First-principles data

| Crystal | Space group | Theory | E_exfol [meV/Å²] | Exfoliation energy per atom [meV atom⁻¹] | Monolayer E_vac − E_VBM [eV] |
|---|---|---|---|---|---|
| C8H4O4Sn | C2 | r2SCAN+rVV10 | 10.7 | 11 | 5.16 |